{"compound": "Cd2HgSe2Te", "space_group": "Cm", "system": "P substituting for Se (next to 2 Cd and 2 Hg), 1 in 12", "method": "r²SCAN", "substitution energy [eV]": 1.69}
{"compound": "VCo3", "space_group": "Pm-3m", "system": "Ge substituting for Co, 1 in 24", "method": "PBEsol", "substitution energy [eV]": -0.43}
{"compound": "Al8Sc3La", "space_group": "Cm", "system": "Hf on the Sc site (next to 12 Al, 3 La and 1 Sc), on 1 of 9 sublattice sites", "method": "TM", "remark": "doubtful: it includes the strain energy of another functional's geometry", "substitution energy [eV]": 0.40}
{"compound": "Pb5S2Se2Te", "space_group": "Cm", "system": "Sb on the Pb site (next to 3 S and 3 Se), on 1 of 15 sublattice sites", "method": "r²SCAN", "substitution energy [eV]": 1.77}
{"compound": "Al2Ta3C", "space_group": "P4132", "system": "P on the C site, on 1 of 4 sublattice sites", "method": "r²SCAN", "remark": "doubtful", "substitution energy [eV]": 0.85}
{"compound": "ordered TaSe1.5Te0.5", "space_group": "P-6m2", "system": "As on the Se site (site 3 of 3), on 1 of 18 sublattice sites", "method": "SOGGA", "remark": "doubtful: it includes the strain energy of another functional's geometry", "substitution energy [eV]": 1.71}
{"compound": "Sn3ZrS6Te2", "space_group": "Cm", "system": "Br on the S site (site 2 of 4), on 1 of 12 sublattice sites", "method": "HSE06", "substitution energy [eV]": -0.33}
{"compound": "Sn3ZrS4Se4", "space_group": "C2/m", "system": "As on the S site (next to 3 Sn), on 1 of 8 sublattice sites", "method": "LDA", "remark": "doubtful: it includes the strain energy of another functional's geometry", "substitution energy [eV]": 1.50}
{"compound": "ReMo2NbS8", "space_group": "Pmm2", "system": "N on the S site (next to 1 Mo and 2 Nb), on 1 of 16 sublattice sites", "method": "HSE06+D3(BJ)", "substitution energy [eV]": 1.96}
{"compound": "Au3Ir2Hf3", "space_group": "P-62m", "system": "Li on the Au site, on 1 of 9 sublattice sites", "method": "r²SCAN", "substitution energy [eV]": 0.40}
{"compound": "ordered W0.5Mo0.5Ni", "space_group": "P4/mmm", "system": "Zr on the W site, on 1 of 8 sublattice sites", "method": "r²SCAN", "substitution energy [eV]": -0.86}
{"compound": "CuBa2O3", "space_group": "Immm", "system": "Zr on the Ba site, on 1 of 10 sublattice sites", "method": "r²SCAN", "substitution energy [eV]": -1.92}
{"compound": "GaCu3Y2Ge4", "space_group": "C222", "system": "Ag on the Cu site (4-fold site), on 1 of 9 sublattice sites", "method": "r2SCAN+SOC", "remark": "doubtful: it includes the strain energy of another functional's geometry", "substitution energy [eV]": 0.37}
{"compound": "Al4Ni3Ru", "space_group": "P4/mmm", "system": "Pt on the Ni site (next to 8 Al and 6 Ni), on 1 of 12 sublattice sites", "method": "r²SCAN", "substitution energy [eV]": -0.73}
{"compound": "IrSn", "space_group": "P-3m1", "system": "Pb substituting for Ir, 1 in 18", "method": "r²SCAN", "remark": "doubtful", "substitution energy [eV]": 1.88}
{"compound": "In5Ga3P8", "space_group": "P1", "system": "Pb substituting for In (site 1 of 5), 1 in 10", "method": "BEEF-vdW", "remark": "doubtful: it includes the strain energy of another functional's geometry", "substitution energy [eV]": 1.54}
{"compound": "NiCo2HfSi5", "space_group": "P3m1", "system": "Sn on the Si site (site 5 of 5), on 1 of 20 sublattice sites", "method": "r²SCAN", "substitution energy [eV]": 1.12}
{"compound": "HfAt4", "space_group": "P-1", "system": "Bi substituting for Hf, 1 in 6", "method": "PBEsol", "remark": "doubtful: it includes the strain energy of another functional's geometry", "substitution energy [eV]": 2.43}
{"compound": "Al4GaAg3La2", "space_group": "P-4m2", "system": "Ge on the Ga site, on 1 of 4 sublattice sites", "method": "LDA", "remark": "doubtful: it includes the strain energy of another functional's geometry", "substitution energy [eV]": 0.03}
{"compound": "Ir2TiScLa", "space_group": "I-4m2", "system": "Zr on the Sc site, on 1 of 5 sublattice sites", "method": "r²SCAN", "substitution energy [eV]": 0.15}
{"compound": "Sc2VNi9", "space_group": "P4/mmm", "system": "Nb substituting for V, 1 in 4", "method": "r2SCAN+rVV10", "substitution energy [eV]": -0.21}
{"compound": "CsCl-type GaCo", "system": "Rh on the Ga site, on 1 of 16 sublattice sites", "method": "LDA", "remark": "doubtful: it includes the strain energy of another functional's geometry", "substitution energy [eV]": 1.27}
{"compound": "ordered Ba0.5Ca0.5O", "space_group": "Pnma", "system": "Rb on the Ba site, on 1 of 8 sublattice sites", "method": "r²SCAN", "substitution energy [eV]": 4.10}
{"compound": "AlPt3", "space_group": "I4/mcm", "system": "Mg on the Al site, on 1 of 8 sublattice sites", "method": "PET-OMat-S (machine-learned potential)", "substitution energy [eV]": 0.50}
{"compound": "TaAgF6", "space_group": "P42/mcm", "system": "Br on the F site (site 1 of 2), on 1 of 24 sublattice sites", "method": "SCAN", "remark": "doubtful: it includes the strain energy of another functional's geometry", "substitution energy [eV]": 2.75}
{"compound": "Ba3SiCl2", "space_group": "Immm", "system": "Se on the Cl site, on 1 of 10 sublattice sites", "method": "BEEF-vdW", "remark": "doubtful: it includes the strain energy of another functional's geometry", "substitution energy [eV]": 0.31}
{"compound": "V3B2", "space_group": "P4/mbm", "system": "Sn on the vanadium site (12-fold site), on 1 of 18 sublattice sites", "method": "r2SCAN+SOC", "substitution energy [eV]": 2.71}
{"compound": "Cs2AgBiBr6", "space_group": "I4/mmm", "system": "I substituting for Br, 1 in 18", "method": "r²SCAN", "substitution energy [eV]": 0.52}
{"compound": "Ni3PdCaB", "space_group": "P6/mmm", "system": "C on the B site, on 1 of 6 sublattice sites", "method": "PBEsol", "substitution energy [eV]": 0.80}
{"compound": "Ni4Hf3Ge2Si2", "space_group": "C2/m", "system": "In on the Si site, on 1 of 6 sublattice sites", "method": "r2SCAN+SOC", "remark": "doubtful: it includes the strain energy of another functional's geometry", "substitution energy [eV]": 2.16}
{"compound": "AgMg3Ba4", "space_group": "P4/mmm", "system": "Pb on the Mg site (14-fold site), on 1 of 12 sublattice sites", "method": "r2SCAN+SOC", "remark": "doubtful: it includes the strain energy of another functional's geometry", "substitution energy [eV]": -1.62}
{"compound": "AlPd9Ti2", "space_group": "P4/mmm", "system": "Pb on the Al site, on 1 of 4 sublattice sites", "method": "r2SCAN+rVV10", "remark": "doubtful: it includes the strain energy of another functional's geometry", "substitution energy [eV]": 1.33}